- pyrite-type MgTe2 [Pa-3]: HSE06 calculated band gap 1.8 eV
- GaTaO4 [Cmmm]: r²SCAN bulk modulus 219 GPa
- rhombohedral SnAl₄Ga₂LiAs₇ [R3m], temperature: 300: Boltzmann equation in the hybrid HSE06 mean width of the phonons, as a share of their frequency, in HSE06 at 300 K 0.7 %, share of the lattice thermal conductivity that is tunnelling between modes at 300 K by the Boltzmann equation in HSE06 0.75 %
- tetragonal Y₃Sb₂Te₃ [I4/mmm]: r²SCAN+rVV10 net moment 0.0 μB per atom
- orthorhombic SnCdP₁₄ [Pnma]: Boltzmann equation in r²SCAN share of the lattice thermal conductivity that is tunnelling between modes at 300 K by the Boltzmann equation in r2SCAN 5.00 %, mean width of the phonons, as a share of their frequency, at 300 K by the Boltzmann equation in r2SCAN 1.20 %, mean lattice thermal conductivity in r2SCAN at 300 K 3.39 W/(m K)
- β-trilithium tantalate: Boltzmann equation in r²SCAN share of the lattice thermal conductivity that is tunnelling between modes at 300 K by the Boltzmann equation in r2SCAN 22.74 %, ratio of the best direction's lattice thermal conductivity to the worst's at 300 K by the Boltzmann equation in r2SCAN 1.08, lattice thermal conductivity in its worst direction at 300 K by the Boltzmann equation in r2SCAN 2.87 W/(m K), mean width of the phonons, as a share of their frequency, in r2SCAN at 300 K 4.3 %, mean lattice thermal conductivity at 300 K by the Boltzmann equation in r2SCAN 2.95 W/(m K)
- orthorhombic ZnPrRbS₃ [Pnma]: HSE06 (remark: 4f levels left out) calculated band gap 3.1 eV
- orthorhombic dicalcium stannate [Pbca], temperature: 300: Boltzmann equation in PET-MAD, on a structure that the potential relaxed and DFT didn't mean lattice thermal conductivity at 300 K by the Boltzmann equation in a learned potential 6.16 W/(m K), lattice thermal conductivity in its best direction at 300 K by the Boltzmann equation in a learned potential 6.48 W/(m K), lattice thermal conductivity in its worst direction at 300 K by the Boltzmann equation in a learned potential 5.90 W/(m K), ratio of the best direction's lattice thermal conductivity to the worst's at 300 K by the Boltzmann equation in a learned potential 1.10, mean lattice thermal conductivity with one isotope of each element at 300 K by the Boltzmann equation in a learned potential 6.22 W/(m K), mean width of the phonons, as a share of their frequency, at 300 K by the Boltzmann equation in a learned potential 1.85 %
- monoclinic GaInMgTe₂Se₂ [C2]: r²SCAN+rVV10 bulk modulus 33 GPa
- LiNi2As [Fm-3m]: r²SCAN shear modulus 45 GPa, Young's modulus 122 GPa
- rhombohedral VBaB₂O₆ [R3̄], temperature: 300: Boltzmann equation in PET-OMat, on a structure that the potential relaxed and DFT didn't mean lattice thermal conductivity at 300 K by the Boltzmann equation in a learned potential 2.36 W/(m K), lattice thermal conductivity in its best direction at 300 K by the Boltzmann equation in a learned potential 2.81 W/(m K), lattice thermal conductivity in its worst direction at 300 K by the Boltzmann equation in a learned potential 1.45 W/(m K), ratio of the best direction's lattice thermal conductivity to the worst's at 300 K by the Boltzmann equation in a learned potential 1.93, mean lattice thermal conductivity with one isotope of each element at 300 K by the Boltzmann equation in a learned potential 2.38 W/(m K), mean width of the phonons, as a share of their frequency, at 300 K by the Boltzmann equation in a learned potential 4.64 %
- hexagonal Si₂CN₄ [P6₃/m]: r²SCAN+rVV10 calculated band gap 2.7 eV
- trigonal AlYTeO₆ [P3̄1c]: HSE06 calculated band gap 5.6 eV
- K2PdV2O7 [C2/c]: HSE06 calculated least direct gap 3.01 eV, calculated band gap with spin-orbit coupling 2.98 eV
- cubic GaCo₄Fe₃ [Im3̄m]: r²SCAN volume 11 Å³ per atom
- trigonal ZnB₄N₄ [P3̄m1]: r²SCAN+rVV10 least plasma energy over polarisations 0.00 eV, ratio of the second-greatest to the greatest of the three principal plasma energies 1, share of sunlight that a flat surface absorbs 67 %, transmittance of daylight through a film 10 nm thick 78 %, plasmonic quality −ε1/ε2 at 1550 nm 2.89, reflectance at 1550 nm 63 %
- rhombohedral TiFeBiSrO₆ [R3]: HSE06, on the structure from r²SCAN+U, of the electrons alone, at long wavelengths refractive index 2.315, birefringence 0.105
- hexagonal YLuO₃ [P6₃cm]: r²SCAN energy of formation -3.8 eV per atom
- cubic Sn₂Ag₃Ge₃P₆ [I4̄3m]: r²SCAN+rVV10 density 5.55 g/cm³, cohesive energy 3.64 eV/atom
- trigonal Zn₄Au₃Rb₃ [P3̄m1], spin-orbit: if heavy: the Boltzmann equation for a metal (on r²SCAN's electron-phonon coupling, with PBEsol's spin-orbit correction) phonon-limited resistivity at 300 K along the best direction in r2SCAN, with any correction for spin-orbit coupling 18.94 μΩ cm, ratio of the highest to the lowest resistivity by direction in r2SCAN, with any correction for spin-orbit coupling 118.28, Drude lifetime of the electrons at 300 K in r2SCAN, with any correction for spin-orbit coupling 9.3 fs, resistivity at 300 K of a square wire 8 nm wide in r2SCAN, with any correction for spin-orbit coupling 30.6 μΩ cm
- monoclinic ScSbS₃ [P2₁/m]: r²SCAN density 3.62 g/cm³, energy above competing phases 46 meV/atom, cohesive energy 4.27 eV/atom
- C40 niobium disilicide, gap: HSE06, wavelength: 365, period: 100, width: 30, height: 150: Meep, on PBEsol wire-grid extinction ratio at 365 nm 53.2 dB, wire-grid transmittance at 365 nm 57 %
- cubic AlCo₂Si [Fm3̄m], double counting: fixed, kelvin: 600, wavelength: 250: r²SCAN+DMFT at 600 K with a fixed double counting paramagnet's gap in DMFT's optics 0.0 eV, reflectance at 250 nm by DMFT 38 %, daylight transmittance of a metal's 10 nm film by DMFT 36 %
- cubic Cr₄AlNaO₈ [F4̄3m], temperature: 300: Boltzmann equation in r²SCAN+U mean width of the phonons, as a share of their frequency, at 300 K by the Boltzmann equation in r2SCAN+U 0.62 %, share of the lattice thermal conductivity that is tunnelling between modes at 300 K by the Boltzmann equation in r2SCAN+U 1.20 %
- tetragonal Au₆HfSc₂ [I4/mmm]: PBEsol resistivity at 300 K of a square wire 8 nm wide 23.2 μΩ cm
- Mg3Si2O5(OH)4 [P31m]: r²SCAN+rVV10 density 2.62 g/cm³, energy above competing phases -6 meV/atom, cohesive energy 5.24 eV/atom [measured: density = 2.55 g/cm³ (lizardite)]
- monoclinic Al₅InSb₆ [Cm]: r²SCAN+rVV10 energy of formation -0.2 eV per atom
- spinel cadmium aluminum oxide, wavelength: 213, thickness: 1000, diameter: 30, bias: 2, gap: G0W0, bands: semilocal: AMSET (on r²SCAN's bands) mobility of electrons in the photodiode 242.2 cm²/(V s), mobility of holes in the photodiode 27.3 cm²/(V s)
- tetragonal BaGeSi [I4₁md]: r²SCAN density 4.88 g/cm³, energy above competing phases 70 meV/atom, cohesive energy 4.00 eV/atom, states at Fermi level 0.33 per eV per atom
- cubic Laves phase Be₂Cu, spin-orbit: if heavy: r²SCAN phonon-limited resistivity at 300 K along the best direction in r2SCAN, with any correction for spin-orbit coupling 4.77 μΩ cm, ratio of the highest to the lowest resistivity by direction in r2SCAN, with any correction for spin-orbit coupling 1.00, phonon-limited resistivity at 77 K by Ziman's formula in r2SCAN, with any correction for spin-orbit coupling 0.31 μΩ cm, rise of the phonon-limited resistivity with temperature at 300 K in r2SCAN, with any correction for spin-orbit coupling 0.484 % per K, Drude lifetime of the electrons at 300 K in r2SCAN, with any correction for spin-orbit coupling 29.6 fs, plasma energy in r2SCAN, with any correction for spin-orbit coupling 5.89 eV
- zinc blende gallium(III) nitride: MPB, on r²SCAN with the gap of HSE06 least pitch of two waveguides at 532 nm 714 nm
- trigonal Ta₂Ti₃N₄ [P3̄m1]: r²SCAN, from the optical spectrum plasma energy of the free electrons 5.45 eV